First-principles data

Within r2SCAN+rVV10, the etch step *Co + *Br → CoBr(g) (the Co is an adatom, and takes Br from the terrace) on (0001) surface of cobalt carrying 1.2 Br per nm² on the terrace (0.84 nm² cell) is found to have a Bader charge of the reacting Br atom in the activated complex of -0.50 e.

The etch step *RuBr + *Br → RuBr2(g) (the Ru is an adatom, and takes Br from the terrace) on (0001) surface of ruthenium carrying 1.0 Br per nm² on the terrace (1.01 nm² cell) was studied in r2SCAN+rVV10, where its Bader charge of the reacting Br atom in the activated complex equals -0.40 e.

Within r2SCAN+rVV10, the etch step HBr(g) → Br (on 3 Ag) + H (on 3 Ag) (HBr breaking its H-Br bond) on (111)-oriented silver with a clean surface (1.15 nm² cell) is found to have a Bader charge of the reacting Br atom in the activated complex of -0.35 e and a Bader charge of the reacting H atom in the activated complex of 0.05 e.

Within r2SCAN+rVV10, the etch step *TaBr3 + *Br → TaBr4(g) (the Ta is an adatom, and takes Br from the terrace) on (110) surface of tantalum carrying 3.3 Br per nm² on the terrace (1.23 nm² cell) (remark: a structure isn't fully relaxed; its electronic state is in doubt; the saddle may be that of another motion) is found to have a Bader charge of the reacting Br atom in the activated complex of -0.61 e.

Within r2SCAN+rVV10, the etch step *Au + *Br → AuBr(g) (the Au is an adatom, and takes Br from the terrace) on Au(111) with 0.9 Br per nm² on its terrace (1.16 nm² cell) (remark: the saddle may be that of another motion) is found to have a Bader charge of the reacting Br atom in the activated complex of -0.34 e.

Within r2SCAN+rVV10, the etch step *IrBr + *Br → IrBr2(g) (the Ir is an adatom, and takes Br from the terrace) on (111) surface of iridium carrying 1.0 Br per nm² on the terrace (1.02 nm² cell) (remark: the saddle may be that of another motion) is found to have a Bader charge of the reacting Br atom in the activated complex of -0.30 e.

Within r2SCAN+rVV10, the etch step *NbBr + *Br → NbBr2(g) (the Nb is an adatom, and takes Br from the terrace) on Nb(110) with 3.3 Br per nm² on its terrace (1.23 nm² cell) is found to have a Bader charge of the reacting Br atom in the activated complex of -0.69 e.

Within r2SCAN+rVV10, the etch step *Al + *Br → AlBr(g) (the Al is an adatom, and takes Br from the terrace) on RuAl(110) with 1.0 Br per nm² on the terrace (1.00 nm² cell) (remark: r2SCAN+rVV10's magnetism here may be an artefact) is found to have a Bader charge of the reacting Br atom in the activated complex of -0.75 e.